DFT results

When an O atom (bonded to 4 In at 2.08 to 2.59 Å) in amorphous indium-zinc oxide (5:1 In:Zn) (non-defective cell, melt-quench realization 1) is calculated with LAK on r²SCAN geometries (remark: such values missed their lab check; a learned potential made the glass), the electric quadrupole coupling constant C_Q of the O-17 nucleus is -3.94 MHz.
When one adsorbed Ge atom on an Ru(0001) substrate is calculated with transition-state theory on RPBE with r²SCAN+rVV10's prefactor (remark: the same calculation in r2SCAN+rVV10 missed its lab check on barriers), the k_hop per path along the easiest direction (T = 25 °C) is 1.2e+09 s⁻¹, the k_hop per path along the easiest direction (T = 100 °C) is 5.8e+09 s⁻¹, the k_hop per path along the easiest direction (T = 250 °C) is 3.5e+10 s⁻¹ and the k_hop per path along the easiest direction (T = 400 °C) is 9.4e+10 s⁻¹.
We ran rev-vdW-DF2 on the elementary step NH3(ads) + I(ads) → NH2(ads) + HI(ads) on CsCl-type RuSi(110) with Ru/Si termination (remark: not checked against measurements) and found that its reaction energy for separately adsorbed reactants and products is 1.73 eV.
We ran r2SCAN on an O atom (bonded to 3 In; 3.48 Å from the defect) at an O vacancy (charge 0; the missing O was bonded to 2 In and 1 Ga; nearest metals Ga at 1.6 Å, In at 2.2 Å, In at 2.6 Å, Ga at 3.0 Å and In at 3.6 Å) in amorphous indium-gallium oxide (3:1 In:Ga) (remark: such values missed their lab check; a learned potential made the glass) and found that its electric quadrupole coupling constant C_Q of the O-17 nucleus is 5.45 MHz and its ηQ is 0.56.
When TaP (space group I41md) is calculated with rev-vdW-DF2, the d_min(P-P) is 3.294 Å, the shortest phosphorus-tantalum distance is 2.526 Å and the d_min(Ta-Ta) is 3.294 Å.
When the gas-phase dissociative electron attachment e⁻ + SbH2Et → SbH2⁻ + C2H5 is calculated with CCSD(T)//ωB97X-D3(BJ) (remark: not checked against measurements), the thermochemical threshold Eth(0 K) is 0.91 eV.
We ran HISS on V_O+NH near the interface of amorphous Al2O3 on amorphous InGaZnO4 (0.7 Å into the a-InGaZnO4 from interface 2) (remark: one site in one model; a lower structure may be missing; the passivant doesn't stay bonded at the defect; includes a wider rearrangement of the stack; an unsure charge correction; not checked against measurements) and found that its NH binding energy Eb (free-radical reference, EF at the a-InGaZnO4 VBM, positive = bound) is 4.50 eV.
When the reaction O-H* + Ru(C6H6)(chd) → O-Ru(C6H6)(chd·H)* (Ru(C6H6)(chd) = (benzene)(1,3-cyclohexadiene)ruthenium) on OH-terminated amorphous Al2O3 (7.2 OH nm⁻²) (1.11 nm² surface unit cell, gas-phase pressure of 10 Pa) is calculated with transition-state theory on ωB97M-V//r²SCAN+rVV10 (remark: r2SCAN+rVV10 missed its lab check on sticking probabilities; a lower path may exist; includes a surface proton's move; one patch of a glass that a learned potential made; other bonds change too; the product can fall back, so it assumes a further step that takes 1 s; the slab has a lower form), the lg(r_net / s⁻¹) per site, competing pathways excluded, T = 150 °C is -5.2, the lg(r_net / s⁻¹) per site, competing pathways excluded, T = 250 °C is -7.1, the lg(r_net / s⁻¹) per site, competing pathways excluded, T = 350 °C is -8.4 and the lg(r_net / s⁻¹) per site, competing pathways excluded, T = 450 °C is -9.4.
When an added F atom (bonded to 1 Zn at 2.00 Å, 1 Ga at 2.13 Å and 1 Hf at 2.30 Å; 0.8 Å into the amorphous InGaZnO4 from the interface) at an O vacancy with added F (charge +1; 0.8 Å into the amorphous InGaZnO4 from the interface) in a stack of non-crystalline HfO2 layer over a non-crystalline InGaZnO4 underlayer is calculated with HSE06 ΔSCF (remark: atoms' shifts narrowly missed their lab check; one small model of the interface; includes a wider rearrangement of the stack; atoms move off their sites), the F 1s binding energy relative to the valence band maximum of amorphous InGaZnO4, calibrated to one measured peak is 682.46 eV.
We ran PBEsol on the band of the N-H stretch of weakly hydrogen-bonded NH bonded to two Si (one mode per cell) at the reacting site after the step N-H* + SiMe3(NMe2) → N-SiMe3* + HNMe2 on α-cristobalite SiO2(101) at a coverage of 4.9 NH2 nm⁻² (cell area 1.6 nm²) (remark: such values missed their lab check in r2SCAN+rVV10; one of several forms of this termination; the product may have lower forms) and found that its vibrational frequency in the harmonic approximation is 3199 cm⁻¹.
We ran CCSD(T)//ωB97X-D3(BJ) on gaseous GaMe2(OMe) (name: methoxodimethylgallium) (remark: not checked against measurements; the ion is at best metastable) and found that its adiabatic electron affinity is 0.01 eV and its anion vertical electron detachment energy (VEDE) is 0.93 eV.
We ran LAK on r²SCAN+rVV10 geometries on substitutionally doped 2H-MoSe2 (P63/mmc, P on Se, site fraction 6.25%, N_P = 2.0×10²¹ cm⁻³) (bulk layered structure, periodically repeated neutral impurities, r2SCAN+rVV10 lattice of the pure host, spin-orbit coupling not included) (remark: the same calculation in HSE06 missed its lab check) and found that its m*_opt along c (rigid-band model of the undoped host at the same hole density) is 1.57 m_e and its optical mass m*_opt normal to c (undoped host, rigid bands, same hole concentration) is 0.903 m_e.